Calculated properties

MS1 gives Ta2Ir5Fe [Amm2] a density of states within about 0.2 eV of the Fermi energy of 0.425 states/eV per atom, a spin polarization around the Fermi energy of 2.28 % and a largest atomic spin magnetic moment of 1.345 μ_B. LDA gives FeGaIn [Pmmm] a density of states within about 0.2 eV of the Fermi energy of 0.722 states/eV per atom, a Fermi velocity averaged over the Fermi surface of 4.071 10⁵ m/s and a largest atomic spin magnetic moment of 0.000 μ_B. r2SCAN gives PtFe4Ni3 [C2] (under uniaxial strain of +3% in the [100] direction) a density of states within about 0.2 eV of the Fermi energy of 0.763 states/eV per atom, a spin polarization around the Fermi energy of -65.81 % and a largest atomic spin magnetic moment of 3.011 μ_B. r2SCAN+SOC gives LuNi5 [P6/mmm] a density of states within about 0.2 eV of the Fermi energy of 0.731 states/eV per atom, a largest atomic spin magnetic moment of 0.456 μ_B and a magnitude of the largest atomic orbital magnetic moment of 0.034 μ_B. r2SCAN predicts that La2NiCu [Amm2] (+4.5% [100]/[001] shear strain) has a density of states within about 0.2 eV of the Fermi energy of 0.894 states/eV per atom, a Fermi velocity averaged over the Fermi surface of 3.273 10⁵ m/s, an E(ε) − E(0) of 2.042 meV per atom and a shear stress of 0.629 GPa. HISS gives HfIrAg [Cmcm] a density of states within about 0.2 eV of the Fermi energy of 0.322 states/eV per atom. vdW-DF3-opt1 gives Pd5Ag [P4/mmm] a density of states within about 0.2 eV of the Fermi energy of 1.738 states/eV per atom. optB88-vdW gives Nb6InGa [Pm-3] (under uniaxial strain of +1.2% in the [111] direction) (remark: doubtful: the cells may differ in a second way, such as a distortion that only some of them made, so their differences needn't come from the stated change) a density of states within about 0.2 eV of the Fermi energy of 1.357 states/eV per atom. WC gives Zr2V3Cr [R-3m] a density of states within about 0.2 eV of the Fermi energy of 1.402 states/eV per atom. OFR2 gives Al2GaP2As [I4mm] a density of states within about 0.2 eV of the Fermi energy of 0.433 states/eV per atom. WC predicts that Pd5PbP [P4/mmm] has a density of states within about 0.2 eV of the Fermi energy of 0.405 states/eV per atom. r2SCAN gives V4Pt [Fmmm] (pressure: 12 GPa) a density of states within about 0.2 eV of the Fermi energy of 1.037 states/eV per atom, an isotropic shear modulus μ (Hill approximation) of 62.69 GPa, a Young's modulus E in the Hill approximation of 174.3 GPa, a Voigt-Reuss-Hill Poisson ratio ν_VRH of 0.390, a longitudinal sound velocity v_l (polycrystalline) of 5.855 km/s and a polycrystalline transverse sound velocity of 2.483 km/s.